Calculated properties

[r2SCAN+rVV10] Ca4Bi2S in No. 142: magnitude of the S quadrupole coupling constant = 6.89 MHz, highest zero-field quadrupole resonance frequency of the S nuclei = 3.44 MHz